Within r2SCAN+rVV10, CaBi2Ta2O9 in Cmc21 is found to have a bulk modulus B_0 of 88 GPa.
Within r2SCAN, thiospinel Co2S4Zn is found to have a bulk modulus B_0 of 117 GPa.